## Sc4ZrN4 (space group R-3m)
DFT-r2SCAN results
magnetic moment per atom: 0.00 μ_B/atom

## BaP10 (space group Cmc2_1, no. 36)
DFT-r2SCAN results
magnetic moment per atom: 0.00 μ_B/atom